DFT results

formula, space group, functional, result
RbInSn2Se6, P1, r2SCAN+rVV10, volume per atom 31.3 Å³ per atom
K2Se3Zr, "Cmc21, No. 36", PBE, volume per atom 33.7 Å³ per atom
RaS3Zr, "Pm-3m, No. 221", a fit to the RPA's screening (on r2SCAN's bands), screening wave vector 1.26 Å⁻¹
O11Ra7Rh2, "I4/mmm, No. 139", PBEsol, calculated density 9.14 g/cm³; total DOS at the Fermi energy 0.39 per eV per atom